When RuIrO4 in Cmmm, orthorhombic is calculated with LDA, the atomic volume is 10 Å³ per atom. When TaNb3S8 in P-6m2, hexagonal is calculated with optB88-vdW, the atomic volume is 20 Å³ per atom.